1. monoclinic BaCa$_2$CdCl$_8$ in P2/m: r2SCAN+rVV10 m*$_{DOS}$ (electrons) 0.65 m₀, 300 K effective density of conduction-band states N$_C$ 1.3e+19 cm^-3, ΔE to next CB 1.30 eV, hole effective mass m$_p$* 6.9 m₀, valence band DOS mass 10 m₀, 300 K effective density of valence-band states N$_V$ 8.4e+20 cm^-3
2. monoclinic AgCo$_2$GaF$_8$ in C2/m: r2SCAN+U m*$_{DOS}$ (electrons) 0.50 m₀, 300 K effective density of conduction-band states N$_C$ 8.8e+18 cm^-3, E(next same-spin CB) − E(lowest CB) 0.34 eV, hole effective mass m$_p$* 4.2 m₀, valence band DOS mass 11 m₀, 300 K effective density of valence-band states N$_V$ 9.1e+20 cm^-3